DFT results

## NbIr [P4/mmm]
r2SCAN + spin-orbit coupling results
remark: not checked against measurements; the lattice has imaginary phonons at 295 K in one or more functionals
Fermi surface area (both spin channels included): 50.7 Å⁻²
⟨vF⟩: 7.17 ×10⁵ m/s
density of states at the Fermi level: 0.767 states/(eV atom)

## otherwise H-terminated Si(110), band of the Si-H stretch of SiH bonded to Ge and two Si (one mode per cell) at the reacting site before the step Cl* + H* → HCl(g) (at two bonded surface atoms (Si-Cl and Ge-H)), in-plane cell area of 1.3 nm²
rev-vdW-DF2 results
remark: not checked against measurements
integrated IR absorption intensity per cell, polarised along the surface normal: 6.4 km/mol

## fourth intermediate in the aqueous cleavage of the Si-N bond of Si(NH2)2F-NHSiH3 (a cluster model of silicon nitride) by NH2O⁻, 3 further explicit waters, etchant at 1 mol/L, associative path; at this point: adduct
ωB97M-V/SMD//B3LYP-D4 results
Wiberg bond index of the Si–N bond to the leaving group: 0.42
IAO partial charge of the central Si: 1.76 e
intrinsic atomic orbital (IAO) charge of the departing nitrogen: -0.96 e

## hydroxylated (101) face of α-cristobalite SiO2 with 4.9 OH nm⁻² present as single silanols, band of the Si-O stretch of OH bonded to Si (mixed with the motion of the slab's own bonds; the higher in wavenumber of 2 such; one mode per cell) at the reacting site before the step O-Hf(C5H5)(NMe2)2* → O-HfH(C5H5)(NMe2)* + MeN=CH2 (earlier: HfCp(NMe2)3 binds at O-H and loses NMe2 as HNMe2), in-plane cell area of 1.6 nm²
r2SCAN+rVV10 results
remark: such values missed their lab check in r2SCAN+rVV10
harmonic frequency: 976 cm^-1
harmonic frequency ω of the deuterated analog (D for H): 966 cm^-1

## Al(CH3O)Cl2 adsorbed on the Al-terminated Al3Ta(110) surface
detailed balance with unit sticking on RPBE//rev-vdW-DF2 results
remark: the same calculation in rev-vdW-DF2 missed its lab check on binding energies
log10(kd/s⁻¹) for desorption at 200 °C: -1.2
log10(kd/s⁻¹) for desorption at 300 °C: 2.1
log10(kd/s⁻¹) for desorption at 400 °C: 4.3

## amorphous In-Ga-Zn-O (In:Ga:Zn = 5:1:6), O atom (bonded to 2 In and 2 Zn at 1.90 to 2.21 Å), pristine, quenched model 4
HSE06 on r2SCAN geometries results
remark: such values missed their lab check; a learned potential made the glass
nuclear quadrupole coupling constant C_Q of ¹⁷O: 1.28 MHz

## a shorted capacitor of tetragonal (P4mm) KNbO3 (001) between Ir-ended IrAl(001) electrodes, 17 cation planes thick, ending in KO, CsCl-type IrAl strained to fit the film, abrupt single-domain model
RPBE on r2SCAN+rVV10 geometries results
remark: the same calculation in HSE06 missed its lab check; the electrode is strained by up to 6.1%; sensitive to the k-mesh; carriers spilled into the film in r2SCAN+rVV10, so barriers and fields reflect a pinned band edge, not the interface
electron barrier height for polarization directed away from the interface: 0.39 eV
Φn (P pointing toward the interface): -0.33 eV
p-type Schottky barrier with polarisation pointing away from the interface: 1.25 eV
hole barrier Φh at the interface with positive bound polarization charge: 1.96 eV

## Si dangling bond (backed by three N) near the interface of SiO2 on Si3N4 (model 2), 2.4 Å into the amorphous Si3N4 from interface 2, Fermi level at the VBM of amorphous Si3N4, against H2 molecules
HSE06 hybrid DFT results
remark: one site in one model; not checked against measurements
defect formation energy with the hydrogen-passivated site as the starting structure, charge +1: 0.69 eV
defect formation energy with the hydrogen-passivated site as the starting structure, charge 0: 1.81 eV
defect formation energy with the hydrogen-passivated site as the starting structure, charge -1: 4.36 eV

## clean TiN(100), reaction MoCl5 → MoCl4* + Cl* at a full inhibitor layer of trimethoxy(phenyl)silane (bound by SiPh(OMe)3 → SiC8H11O2* + CH3O*; 1.1 per nm²), A = 1.78 nm² per cell
optB88-vdW//r2SCAN+rVV10 results
remark: not checked against measurements; its electronic state is in doubt
saddle-point energy relative to the isolated reactants: -5.55 eV
activation energy Ea referenced to the adsorbed state: 0.89 eV
TS energy on the inhibited surface relative to that on the uninhibited surface, each at its best site: -0.49 eV
energy of the adsorbed products relative to the separated reactants: -6.09 eV

## *H2O + *O → 2 *OH over CoAl(110) (Al/Co-terminated)
r2SCAN+rVV10//rev-vdW-DF2 results
remark: the same calculation in rev-vdW-DF2 missed its lab check; a lower minimum lies just before the saddle; the slab's lower magnetic state isn't used; the top lies below the separated reactants or products
activation energy relative to the separately adsorbed reactants: -0.09 eV

## In2O3:Sn (Ia-3, [Sn] = 4.8×10²⁰ cm⁻³, 1.56% of In sites), periodically repeated neutral dopants, site with 6 O neighbors and point symmetry -3, r2SCAN lattice constants of the pristine host, no SOC
r2SCAN meta-GGA results
remark: not checked against measurements; another form is close in energy, and other methods may prefer it
rms electron–impurity matrix element times supercell volume at momentum transfer 0.54 Å⁻¹, 0.99 eV from the band edge: 46 eV Å³

## clean Ru(0001) surface, (1,3-cyclohexadiene)(p-cymene)ruthenium adsorbed on a full inhibitor layer of butanethiol (bound by BuSH → C4H9S* + ½ H2; 5.7 per nm²), less one molecule per cell,, A = 1.57 nm² per cell
rev-vdW-DF2//r2SCAN+rVV10 results
remark: not checked against measurements
energy of molecular adsorption, with negative values meaning bound: -0.72 eV

## surface reaction HF(ads) → F(ads) + H(ads) on Al/Ir-terminated IrAl(110)
rev-vdW-DF2 results
remark: this method missed its lab check
transition-state energy relative to the adsorbed reactant: 0.03 eV
apparent activation barrier, referenced to the gas-phase reactant: -0.25 eV

## polar orthorhombic (Pca21) Hf0.5Zr0.5O2, (011) film at +3% biaxial strain, one quasi-random Hf16Zr16O64 cell
DFT-LDA results
remark: not checked against measurements
a: 5.354 angstrom
lattice constant b: 5.004 angstrom
cell parameter c: 5.041 angstrom

## initially bare β-Si3N4(10-10), after replacing 3.0 N per nm² by 3 Cl each, 1.32 nm² cell
rev-vdW-DF2//r2SCAN+rVV10 results
remark: a rebuilt layer, which a real surface needn't reach; this coverage is unstable against its neighbours, or a lower structure was missed
modification-induced vacuum level shift, measured against the potential deep inside the slab: -0.08 eV

## amorphous-phase InGaZnO4, Ga atom (bonded to 4 O; 3.35 Å from the defect) at an O vacancy holding one H (charge -1; as H on metal; the missing O was bonded to 1 Ga and 3 Zn; nearest metals Zn at 1.8 Å, Zn at 1.9 Å, Zn at 2.0 Å, Ga at 3.0 Å and In at 3.3 Å)
r2SCAN meta-GGA results
remark: not checked against measurements; a learned potential made the glass; it may ionize in a larger cell; metals trap two of the electrons, and in HSE06 such forms are almost never as stable as charge +1; without the cell's charged background, about 0.2 eV higher per unit of positive charge; with the core hole its sign may differ
initial-state Ga 1s binding energy relative to the average for gallium in the defect-free film: -0.22 eV
initial-state contribution to the Ga 1s binding energy shift, referenced to the same atom with no defect present: -0.13 eV